Calculated properties

Compound & Symmetry & System & Functional & Remark & Result \\
\hline
NiCoFe$_2$ & Cmcm, #63 & - & GGA-PBE & - & density of states within about 0.2 eV of the Fermi energy 0.865 states/eV per atom; electron spin polarization in an energy window around E$_F$ -62.49 %; maximum site-projected spin moment 2.675 μB \\
Sn$_2$Ge$_2$Se$_5$S$_3$ & - & isolated sheet, -2.4% equibiaxial in-plane strain & HSE06@PBE & - & calculated electronic band gap 0.81 eV \\
ZnCd$_4$Mg$_2$Se$_7$ & R3m, #160 & +2% axial strain in the [0001] direction & GGA-PBEsol & - & average transverse strain -0.603 % \\
Sn2GeC5 & Pmm2 & - & GGA-PBE & - & density of states within about 0.2 eV of the Fermi energy 0.231 states/eV per atom \\
TaReB4 & P-6m2 & - & r2SCAN+rVV10 & doubtful: it includes the strain energy of another functional's geometry & formation energy from the elements -0.38 eV/atom \\
AlCu$_2$Ag & Imm2, #44 & -0.8% axial strain in the [001] direction & EAM (force field) & - & cell volume per atom 14.7 Å³/atom \\
NbMo$_2$TiS$_8$ & P3m1, #156 & biaxial ε$_∥$ = +1%, (0001) plane & GFN1-xTB (tight binding) & - & calculated electronic band gap 0.00 eV \\
GeSi$_3$O$_8$ & C2, #5 & +1% biaxial (001) strain at constant perpendicular cell length & GGA-PBEsol & - & hole effective mass m$_h$* harmonically averaged over directions 2.262 m₀ \\
NbW6 & Fmmm & - & GFN1-xTB (tight binding) & - & cell volume per atom 16.9 Å³/atom \\
Mo$_3$WO$_{12}$ & Pm, #6 & - & PBE+rVV10L & - & hole effective mass m$_h$* harmonically averaged over directions 1.793 m₀ \\
Nb$_2$Ta$_3$N$_5$ & Amm2, #38 & - & PET-OMAD-S (machine-learned potential) & - & incompressibility 308 GPa \\
ZrS2 & - & sheet, +2.4% uniaxial strain in its plane, at right angles to a shortest lattice vector & DFT-LDA & - & softest optical mode frequency at q = 0 (negative if unstable) 153.8 cm-1 \\